## (100)-oriented Ru2LaGeP surface (I4mm), 4.1 Å film
SG4 results
vacuum work function: 4.0 eV

## (100)-oriented Ni5Pt2Co2 surface (C2/m), 10.2 Å film
WC results
vacuum work function: 4.2 eV

## (101)-oriented Ga4Ta2Sc surface (I4/mmm), 4.2 Å film
DFT (r2SCAN) results
vacuum work function: 4.7 eV

## (001)-oriented NiTaGe surface (Pnma), 14.2 Å film
HSEsol results
vacuum work function: 4.4 eV

## (001)-oriented MoTiSi surface (Pnma), 4.0 Å film
DFT (PBEsol) results
vacuum work function: 4.6 eV

## (110)-oriented IrRuSc2 surface (Fm-3m), 4.5 Å film
DFT (LDA) results
vacuum work function: 4.4 eV

## (100)-oriented Co3W surface (I4/mmm), 8.9 Å film
DFT (PBEsol) results
vacuum work function: 4.9 eV

## AlCuMg2, (0001) thin film, about 13 Å thick (on the ordered crystal's own axes), with Zn for the outermost Mg
hybrid DFT (HSE06) results
vacuum work function: 3.9 eV

## (110)-oriented Al2CuAg3 surface (P4mm), 6.4 Å film
DFT (LDA) results
vacuum work function: 4.6 eV

## CoNi2Al4 (R-3m), (0001) surface, 19.4 Å film
vdW-DF-cx results
vacuum work function: 4.1 eV

## (10-10)-oriented Ni2Pd surface (P-3m1), 9.0 Å film
DFT (PBEsol) results
vacuum work function: 5.0 eV

## (100)-oriented Mn2ErSi2 surface (I4/mmm), 3.8 Å film
DFT (PBEsol) results
vacuum work function: 4.2 eV

## Ir2CoZn (I-4m2), (100) surface, 7.4 Å film
HSE12s results
remark: doubtful
vacuum work function: 4.6 eV

## (110)-oriented CuHf3 surface (P4/mmm), 4.4 Å film
r²SCAN+rVV10 results
vacuum work function: 4.1 eV

## (100)-oriented Al3V5 surface (I4/mmm), 5.5 Å film
hybrid DFT (HSE06) results
vacuum work function: 4.5 eV

## Ag2CuIn4 (C2/m), (001) surface, 10.5 Å film
DFT (LDA) results
vacuum work function: 4.3 eV

## LaNiSi2, (11-20) film, about 8 Å thick (on the ordered crystal's own axes), with Y for the outermost La
hybrid DFT (HSE06) results
vacuum work function: 4.2 eV

## (110)-oriented Zn4Ca5Ge surface (P4/mmm), 10.1 Å film
BEEF-vdW results
vacuum work function: 3.3 eV

## (11-20)-oriented Ni2Co3Fe2 surface (R3m), 3.7 Å film
r²SCAN+rVV10 results
vacuum work function: 4.1 eV

## Cu3YSr2O6, (101) thin film, about 11 Å thick (on the ordered crystal's own axes)
hybrid DFT (HSE06) results
remark: doubtful
vacuum work function: 3.7 eV

## (110)-oriented RuMoHf2 surface (P4/mmm), 11.4 Å film
DFT (LDA) results
vacuum work function: 4.5 eV

## Y2Zn2Al, (100) film, about 10 Å thick (on the ordered crystal's own axes), with Gd for the outermost Y
HSE12s results
vacuum work function: 2.8 eV

## (110)-oriented InRh4Mg5 surface (P4/mmm), 8.8 Å film
HISS results
vacuum work function: 4.2 eV

## (0001)-oriented Ga2Zn2Pt2Sc surface (R-3m), 20.7 Å film
DFT (LDA) results
vacuum work function: 4.2 eV

## Sc6ZnBi2 (P-62m), (10-10) surface, 20.2 Å film
DFT (r2SCAN) results
vacuum work function: 3.4 eV

## MnS2, Fe at the Mn position in a sheet, 14.3% Fe
DFT (PBEsol) results
vacuum work function: 5.7 eV

## (11-20)-oriented RhCr2N surface (R3m), 8.0 Å film
DFT (r2SCAN) results
vacuum work function: 4.4 eV

## Ca3Ga2Ge4 (C2/m), (010) surface, 8.2 Å film
HISS results
remark: doubtful: the cells may differ in a second way, such as a distortion that only some of them made, so their differences needn't come from the stated change
vacuum work function: 3.5 eV

## Hf2PtS3Se3, P substituting for Se (site 1 of 3) in a sheet, 1 in 9
hybrid DFT (HSE06) results
remark: doubtful
vacuum work function: 6.2 eV

## (010)-oriented Al5GaLa2 surface (Amm2), 16.5 Å film
HSEsol+SOC results
vacuum work function: 3.5 eV

## Mg5VO6 (C2/m), (010) surface, 9.0 Å film
DFT (r2SCAN) results
vacuum work function: 3.3 eV

## (110)-oriented Pd4HfMg3 surface (P4/mmm), 9.2 Å film
WC results
vacuum work function: 3.8 eV